First-principles data

r2SCAN predicts that Lu-substituted m-phase Hf0.5Zr0.5O2 (P21/c) with a Lu cation fraction of 6.25% and a compensating O-vacancy fraction of 1.56% (clamped to the polar phase's (001) plane at +2% biaxial strain, in its own lowest orientation, one quasi-random Hf15Zr15Lu2O63 cell) (remark: not checked against measurements) has a mean static permittivity (at fixed strain) of 18.6, a static permittivity normal to the film (at fixed strain, with its long axis in the film's plane and its twofold axis in the film's plane) of 20.8, a mean optical permittivity of 4.62, a lowest principal static permittivity (at fixed strain) of 15.9, a middle principal static permittivity (at fixed strain) of 19.1 and a highest principal static permittivity (at fixed strain) of 20.8.